Calculated properties

HSE run on cubic ordered Hf₀.₅Ti₀.₅Ni₂ (F-43m, No. 216), neutral hafnium-on-titanium antisite, supercell size: 24 atoms finished: DOS within ~0.4 eV of EF = 0.551 states/eV per atom
HSE run on tetragonal SrLaRu₂Ge₂ (strontium lanthanum ruthenium germanide) (P4mm, No. 99), substitutional hafnium impurity at the lanthanum site, 1-in-4 replacement finished: DOS within ~0.4 eV of EF = 0.491 states/eV per atom
MN12-SX run on GeSi7 (R-3m), B substituting for Si (next to 6 Si), 1 in 28 finished: DOS within ~0.4 eV of EF = 0.397 states/eV per atom
r²SCAN run on hexagonal Ni₆In₂BiSb (nickel indium bismuth antimonide) (P-6m2, No. 187), neutral antimony-on-indium antisite, supercell size: 30 atoms finished: DOS within ~0.4 eV of EF = 0.555 states/eV per atom
r²SCAN run on RuCuAl4 (P4/mmm) finished: DOS within ~0.4 eV of EF = 0.462 states/eV per atom
HSE run on tetragonal Zn-Ga compound Zn₂Ga (I4/mmm, No. 139) finished: DOS within ~0.4 eV of EF = 0.226 states/eV per atom
MVS run on Sc8As3Se4 (C2/m) finished: DOS within ~0.4 eV of EF = 0.457 states/eV per atom
rVV10 run on monoclinic Ta₂CSe₂ (C2/m, No. 12) finished: DOS within ~0.4 eV of EF = 0.239 states/eV per atom
HSE run on TaW2Mo (P4/mmm) finished: DOS within ~0.4 eV of EF = 0.345 states/eV per atom
HISS run on ScAl2Si (P4/mmm), In substituting for Al, 1 in 16 finished: DOS within ~0.4 eV of EF = 0.307 states/eV per atom
GGA-PBEsol run on delta-Pd₂Al₃, substitutional silver impurity at the palladium site, with 5.56% silver finished: DOS within ~0.4 eV of EF = 0.237 states/eV per atom
r2SCAN+rVV10 run on tetragonal Rh-In compound RhIn₅ (I4/mcm, No. 140) finished: DOS within ~0.4 eV of EF = 0.392 states/eV per atom
MS0 run on tetragonal YCu₂Sb₂S₂O₄ (I4/mmm, No. 139), neutral vacant antimony site, supercell size: 44 atoms finished: DOS within ~0.4 eV of EF = 0.356 states/eV per atom
HSE run on Mg4IrZn (I4/mcm), Cu substituting for Ir, 1 in 8 finished: DOS within ~0.4 eV of EF = 0.346 states/eV per atom
rev-vdW-DF2 run on trigonal SnTiPtSe₆ (tin titanium platinum selenide) (P312, No. 149) finished: DOS within ~0.4 eV of EF = 0.413 states/eV per atom, max. Γ phonon freq. (computed cell) = 220.7 cm⁻¹
LDA run on tetragonal ZrTi₂PdO (zirconium titanium palladium oxide) (I4/mcm, No. 140), neutral zirconium-on-palladium antisite, supercell size: 30 atoms finished: DOS within ~0.4 eV of EF = 0.871 states/eV per atom
BEEF-vdW run on Mo4Ni3 (P6/mmm), Cu substituting for Ni, 16.7% Cu finished: DOS within ~0.4 eV of EF = 1.163 states/eV per atom
LDA run on TiCu2Al (Fm-3m), Pd substituting for Cu, 1 in 16 finished: DOS within ~0.4 eV of EF = 0.447 states/eV per atom
HISS run on B8 AlP, substitutional silicon impurity at the phosphorus site, with 2.78% silicon finished: DOS within ~0.4 eV of EF = 0.124 states/eV per atom
optB88-vdW run on tetragonal AuNi₅Te₈ (gold nickel telluride) (I-4m2, No. 119) finished: DOS within ~0.4 eV of EF = 0.635 states/eV per atom
HSE run on CaPd2Zn2 (P4/mbm), Ag substituting for Pd, 1 in 12 finished: DOS within ~0.4 eV of EF = 0.293 states/eV per atom
r²SCAN run on MoCuAl2 (P4/mmm), neutral Mo vacancy, 32-atom cell finished: DOS within ~0.4 eV of EF = 0.368 states/eV per atom, electron spin polarization in an energy window around EF = 24.03 %, maximum local spin moment = 0.582 μ_B
GGA-PBEsol run on cubic Ti-Pd-Ni-Al compound TiPdNiAl (F-43m, No. 216) finished: DOS within ~0.4 eV of EF = 0.774 states/eV per atom
LDA run on tetragonal Ba₂CuN₂ (barium copper nitride) (I4/mmm, No. 139) finished: DOS within ~0.4 eV of EF = 0.568 states/eV per atom
r2SCAN+D3(BJ)-ATM run on Ta5W5Mo2 (C2/m), neutral Ta vacancy (next to 2 Mo, 6 Ta and 6 W), 36-atom cell finished: DOS within ~0.4 eV of EF = 0.613 states/eV per atom
r2SCAN+rVV10 run on orthorhombic Mo₃VTe₈ (molybdenum vanadium telluride) (Imm2, No. 44), neutral vacant molybdenum site (site 2 of 2), supercell size: 24 atoms finished: DOS within ~0.4 eV of EF = 0.427 states/eV per atom, electron spin polarization in an energy window around EF = 23.71 %, total magnetic moment per cell = 2.623 μ_B, maximum local spin moment = 1.279 μ_B
GGA-PBEsol run on monoclinic Au-Sn compound AuSn₃ (C2, No. 5) finished: DOS within ~0.4 eV of EF = 0.446 states/eV per atom
mBEEF run on monoclinic ordered Zr₀.₂₅Ti₀.₇₅MoGe (Pm, No. 6) finished: DOS within ~0.4 eV of EF = 0.500 states/eV per atom
r²SCAN run on hexagonal La₅Pb₃Se (lanthanum lead selenide) (P6₃/mcm, No. 193), neutral selenium self-interstitial, supercell size: 36 atoms finished: DOS within ~0.4 eV of EF = 0.594 states/eV per atom
HSE12 run on orthorhombic Nb-Mo-Ag-Al compound NbMoAg₂Al₄ (Pmm2, No. 25), neutral vacant aluminum site (site 1 of 4), supercell size: 32 atoms finished: DOS within ~0.4 eV of EF = 0.502 states/eV per atom
HSE run on rhombohedral In₃Se₄ (indium selenide) (R-3m, No. 166), substitutional cobalt impurity at the indium site (3-fold site), 1-in-12 replacement finished: DOS within ~0.4 eV of EF = 0.146 states/eV per atom, electron spin polarization in an energy window around EF = -6.10 %, total magnetic moment per cell = 2.768 μ_B, maximum local spin moment = 2.585 μ_B
AM05 run on tetragonal Sr₂AuSb (strontium gold antimonide) (P4/mmm, No. 123), neutral gold self-interstitial, supercell size: 32 atoms finished: DOS within ~0.4 eV of EF = 0.321 states/eV per atom